Computed values

Within AM05, La1 O6 Y3 [P3m1] is found to have a hole effective mass (harmonic mean over directions) of 1.098 mₑ.

A 2D slab of Bi2 Se1 Te2 (both in-plane lattice constants changed by +1%) was studied in DFT-LDA, where its hole effective mass (harmonic mean over directions) equals 0.509 mₑ.

Cd2ZnCl6 [P-3m1] was studied in r²SCAN+D3(BJ) (remark: doubtful), where its hole effective mass (harmonic mean over directions) equals 1.658 mₑ.

Within DFT (PBE), Al2 O6 Sr1 Zr1 [R32] (remark: doubtful) is found to have a hole effective mass (harmonic mean over directions) of 1.998 mₑ.

O9 Pb3 Ti2 Zr1 [Cmmm] (P = 8 GPa) was studied in DFT (PBE), where its hole effective mass (harmonic mean over directions) equals 0.453 mₑ.

ordered Ga0.5Al1.5O3 [R3] (biaxially strained by -1.5% in the (11-20) plane) was studied in DFT (PBEsol) (remark: doubtful), where its hole effective mass (harmonic mean over directions) equals 1.681 mₑ.

Bi1 Mn1 S3 [C2/m] (biaxially strained by +1.5% in the (010) plane) was studied in DFT-LDA, where its hole effective mass (harmonic mean over directions) equals 0.701 mₑ and its largest atomic spin magnetic moment equals 2.926 Bohr magnetons.

Within GFN1-xTB (tight binding), Al1 B3 N4 [Imm2] (P = 4 GPa) (remark: doubtful) is found to have a hole effective mass (harmonic mean over directions) of 1.304 mₑ.

Within DFT (PBE), C1 Ga2 S1 [R3m] is found to have a hole effective mass (harmonic mean over directions) of 0.288 mₑ, a VRH shear modulus G of 49.58 GPa, an aggregate Young's modulus Y (VRH) of 121.9 GPa, a C11 of 202.1 GPa and a C12 of 52.70 GPa.

titanium dioxide [P6_222] was studied in RPBE (remark: doubtful), where its hole effective mass (harmonic mean over directions) equals 1.721 mₑ. When TiO2 (anatase, I41/amd) is measured, the hole mass is 0.8 m_e (298 K).

Within GLLB-SC, As1 Mg1 O6 V1 [Cm] (P = 1.5 GPa) is found to have a hole effective mass (harmonic mean over directions) of 2.638 mₑ.

Within LAK, Cl1 I2 K3 [P-3m1] is found to have a hole effective mass (harmonic mean over directions) of 1.242 mₑ.

Within r²SCAN+rVV10, Mo4S3Te5 [Cm] (-3.6% uniaxial strain along [010], other dimensions held) is found to have a hole effective mass (harmonic mean over directions) of 1.230 mₑ, an E_strain of 15.95 meV atom⁻¹ and a uniaxial normal stress (compression negative) of -6.529 GPa.

Within DFT (PBE), Ga1 In5 P6 [Pm] is found to have a hole effective mass (harmonic mean over directions) of 0.161 mₑ.

AlH3 [R-3c] (+1% uniaxial strain along [0001]) was studied in DFT (PBE) (remark: doubtful), where its hole effective mass (harmonic mean over directions) equals 2.772 mₑ.

Within DFT (PBEsol), Hf1 O6 Sr2 Ti1 [P4/mmm] (uniaxial ε_[100] = +2%, ε⊥ = 0) is found to have a hole effective mass (harmonic mean over directions) of 1.256 mₑ, an E_strain of 4.657 meV atom⁻¹ and a uniaxial normal stress (compression negative) of 6.103 GPa.